Task: estimate the PBE0-D3(BJ)//ωB97X-D3(BJ) result for gaseous V(OMe) (name: methoxovanadium) (remark: not checked against measurements).
Answer: VIE 6.75 eV, ionization energy (adiabatic) 6.50 eV, vertical electron affinity (VEA) 0.50 eV, electron affinity (adiabatic) 0.54 eV and vertical detachment energy (VDE) of the anion 0.58 eV

Task: estimate the B2GP-PLYP-D3(BJ)//ωB97X-D3(BJ) result for gaseous HfCl3(NHtBu) (name: (tert-butylamido)trichlorohafnium) (remark: not checked against measurements).
Answer: VIE 9.36 eV, ionization energy (adiabatic) 8.80 eV, vertical electron affinity (VEA) -0.09 eV, electron affinity (adiabatic) 0.50 eV and vertical detachment energy (VDE) of the anion 1.63 eV

Q: What does CCSD(T)//ωB97X-D3(BJ) give for gaseous InMe3 (name: trimethylindium (TMIn)) (remark: not checked against measurements)?
A: The VIE is 9.10 eV, the ionization energy (adiabatic) is 8.09 eV, the electron affinity (adiabatic) is 0.28 eV and the vertical detachment energy (VDE) of the anion is 0.98 eV.

Q: What does B2GP-PLYP-D3(BJ)//ωB97X-D3(BJ) give for gaseous Te(iPr)Cl (name: chloro(isopropyl)tellurium) (remark: not checked against measurements)?
A: The VIE is 8.10 eV, the ionization energy (adiabatic) is 8.04 eV, the vertical electron affinity (VEA) is 0.32 eV, the electron affinity (adiabatic) is 1.48 eV and the vertical detachment energy (VDE) of the anion is 2.47 eV.

Task: estimate the ωB97M-V//ωB97X-D3(BJ) result for gaseous MgH(NH2) (name: amidohydridomagnesium) (remark: not checked against measurements).
Answer: VIE 8.88 eV and ionization energy (adiabatic) 8.58 eV

Q: What does B2GP-PLYP-D3(BJ)//ωB97X-D3(BJ) give for gaseous TaF5(NMe3) (name: pentafluoro(trimethylamine)tantalum) (remark: not checked against measurements)?
A: The VIE is 11.40 eV, the ionization energy (adiabatic, cation in loosely held pieces) is 8.95 eV, the electron affinity (adiabatic) is 0.36 eV and the vertical detachment energy (VDE) of the anion is 1.07 eV.

Q: What does PBE0-D3(BJ)//ωB97X-D3(BJ) give for gaseous Ge(O)Me (name: methyloxogermanium) (remark: not checked against measurements)?
A: The VIE is 9.03 eV, the ionization energy (adiabatic) is 8.07 eV, the vertical electron affinity (VEA) is 1.71 eV, the electron affinity (adiabatic) is 1.95 eV and the vertical detachment energy (VDE) of the anion is 2.01 eV.

Task: estimate the CCSD(T)//ωB97X-D3(BJ) result for gaseous AlH(OH)2 (name: hydridodihydroxoaluminium) (remark: not checked against measurements).
Answer: VIE 12.02 eV

Q: What does r2SCAN-D4//ωB97X-D3(BJ) give for gaseous FeCl(CO) (name: carbonylchloroiron) (remark: not checked against measurements)?
A: The VIE is 8.94 eV, the ionization energy (adiabatic) is 8.58 eV, the vertical electron affinity (VEA) is 1.29 eV, the electron affinity (adiabatic) is 1.46 eV and the vertical detachment energy (VDE) of the anion is 1.55 eV.

Task: estimate the PBE0-D3(BJ)//ωB97X-D3(BJ) result for gaseous MoSF (name: fluorosulfidomolybdenum) (remark: not checked against measurements).
Answer: VIE 8.75 eV, ionization energy (adiabatic) 8.49 eV and vertical electron affinity (VEA) 1.30 eV

Task: estimate the r2SCAN-D4//ωB97X-D3(BJ) result for gaseous AlMe2(NCO) (name: (isocyanato)dimethylaluminium) (remark: not checked against measurements).
Answer: VIE 9.39 eV, ionization energy (adiabatic) 9.16 eV, electron affinity (adiabatic) 0.52 eV and vertical detachment energy (VDE) of the anion 1.42 eV

Q: What does r2SCAN-D4//ωB97X-D3(BJ) give for gaseous c-C4H6F2 (name: 1,1-difluorocyclobutane) (remark: this method's mean absolute error is over its lab check's limit)?
A: The VIE is 10.85 eV.